According to r2SCAN+rVV10, HgBiN (P-1) (remark: has imaginary modes) has a most negative phonon frequency of -37 cm-1 and a maximum phonon frequency of 2378 cm-1.
According to r2SCAN, ZrPbO4 (I41/a) (remark: has imaginary modes) has a most negative phonon frequency of -47 cm-1 and a maximum phonon frequency of 683 cm-1.
According to r2SCAN, Nb4LaO6 (P4/mmm) (remark: has imaginary modes) has a most negative phonon frequency of -104 cm-1.
At the r2SCAN+U level, VTa2O6 (P-31m) (remark: has imaginary modes) shows a most negative phonon frequency of -41 cm-1 and a maximum phonon frequency of 735 cm-1.
According to r2SCAN+rVV10, SrAs2S4 (Cc) (remark: has imaginary modes) has a most negative phonon frequency of -20 cm-1, a maximum phonon frequency of 402 cm-1 and an ω_LO,max at Γ of 402 cm-1.
At the r2SCAN level, TiEuLiO4 (Pbcm) (remark: has imaginary modes) shows a most negative phonon frequency of -101 cm-1.
According to r2SCAN, V2InBiO8 (P-3m1) (remark: has imaginary modes) has a most negative phonon frequency of -80 cm-1, a maximum phonon frequency of 1008 cm-1 and an ω_LO,max at Γ of 1007 cm-1.
According to r2SCAN+U, CaVAs2O8 (C2/m) (remark: has imaginary modes) has a most negative phonon frequency of -58 cm-1, a maximum phonon frequency of 952 cm-1 and an ω_LO,max at Γ of 951 cm-1.